Calculated properties

## monoclinic Ga₅Al₃N₈ [Cm], ordered, space group Cm, 50% unlike pairs
PET-MAD-S 1.6 (machine-learned potential) results
formation enthalpy: -1.04 eV/atom

## orthorhombic TiSiO₄ [Ima2]
GGA-PBEsol results
V/N: 22.4 A^3/atom

## orthorhombic Pb₃ZrTi₂O₉ [Cmmm]
GGA-PBE results
remark: doubtful: it includes the strain energy of another functional's geometry
formation enthalpy: -2.31 eV/atom

## BiGaSe2Te, sheet
GGA-PBE results
workfunction: 5.49 eV

## SrCaTi2O6 [Cmmm], +1% biaxial strain in the (001) plane
SevenNet-l3i5 (machine-learned potential) results
E_strain: 2.157 meV per atom
mean in-plane stress (negative in compression): 2.877 GPa

## cubic Fe₃Sn [Fm3̄m], spin polarisation off
GGA-PBE results
remark: doubtful
D(E) averaged from about 0.4 eV below to about 0.4 eV above E_F: 2.530 states/eV per atom

## PtSSe, atomically thin sheet, strained +2% along both in-plane axes
GGA-PBEsol results
calculated bandgap energy: 1.29 eV

## tetragonal Na₃VO₄ [I4̄2m]
r2SCAN+D3(BJ)-ATM results
calculated direct band gap: 4.504 eV

## rhombohedral InBPSb [R3m]
PBE+D3(BJ) results
V/N: 21.6 A^3/atom

## L12 TaIr₃, +1.5% (001) biaxial strain
GGA-PBEsol results
calculated bandgap energy: 0.00 eV

## w-InN, +1.5% axial strain in the [11̄00] direction
LAK results
E_strain: 1.761 meV per atom
applied uniaxial stress (σ > 0 for tension): 2.435 GPa

## wurtzite CdTe [P6₃mc]
r²SCAN results
bulk elastic modulus: 40 GPa
measured: CdTe (4-coordinated): bulk modulus = 42 GPa

## trigonal TiZrS₄ [P3̄m1]
PBE0 results
calculated bandgap energy: 1.68 eV

## Sr2BiTaO6 [Pmm2]
rVV10 results
formation enthalpy: -2.61 eV/atom

## rock-salt CdS [Fm-3m]
GW (G₀W₀@PBE) results
calculated direct band gap: 2.462 eV
measured: CdS (P63mc): band gap = 2.5 eV (298 K)

## Pb2ZrTiO6 [P4mm]
r²SCAN results
calculated direct band gap: 3.382 eV

## VSnO4 [Cmmm], at 3 GPa
GGA-PBE results
D(E) averaged from about 0.2 eV below to about 0.2 eV above E_F: 0.225 states/eV per atom
degree of spin polarisation around E_F: 100 %
largest local spin magnetic moment μ_spin: 0.997 Bohr magnetons

## Cd2BeS3 [P3m1]
GGA-PBEsol results
V/N: 21.1 A^3/atom

## Pb3SnO [Pm-3m]
MACE-MPA-0 (machine-learned potential) results
bulk elastic modulus: 64 GPa

## cubic NdFeO₃ [Pm3̄m], 20 GPa
LAK results
remark: not the ground state
magnetic moment per atom: 1.38 μB per atom

## monoclinic SnPbSi₄Ge₆ [Pm], -3% (010) biaxial strain
LAK results
calculated bandgap energy: 0.44 eV

## monoclinic Mn₂SSe [C2/m]
mBJ results
remark: doubtful
m_e*: 1.60 m0

## trigonal TaNbN₂ [P3m1]
SevenNet-0 (machine-learned potential) results
wavenumber of the lowest-lying optical phonon at the Brillouin zone centre (negative if imaginary): 66.22 1/cm

## cubic Rb₂MnF₆ [Fm3̄m]
HSE results
largest local spin magnetic moment μ_spin: 2.892 Bohr magnetons

## monoclinic SnSi₃O₈ [C2]
SevenNet-0 (machine-learned potential) results
formation enthalpy: -2.46 eV/atom

## trigonal Al₃As₂Sb [P3m1], uniaxial strain ∥ [0001]: +1.5%, transverse dimensions constant
HSE06@PBE results
calculated direct band gap: 1.268 eV

## tetragonal Zn₅Se₄Te [I4̄m2]
PBEsol0 results
calculated direct band gap: 2.563 eV

## tetragonal ZrCrN₂ [P4/mmm], +1.5% (001) biaxial strain
GGA-PBE results
calculated bandgap energy: 0.00 eV

## Ce2YLuO6 [P3m1]
GGA-PBE results
remark: doubtful: it includes the strain energy of another functional's geometry
formation enthalpy: -3.31 eV/atom

## trigonal VI₂ [P3̄m1]
PET-OMat-S+D3(BJ) (machine-learned potential) results
elastic tensor component C44: 9.65 GPa
Poisson's ratio (Hill): 0.235

## hexagonal YAl₂B₃N₆ [P6̄m2]
r2SCAN+D3(BJ) results
D(E) averaged from about 0.4 eV below to about 0.4 eV above E_F: 0.171 states/eV per atom

## NiAs-type PtBi [P6₃/mmc]
MACE-MPA-0 (machine-learned potential) results
wavenumber of the lowest-lying optical phonon at the Brillouin zone centre (negative if imaginary): 60.49 1/cm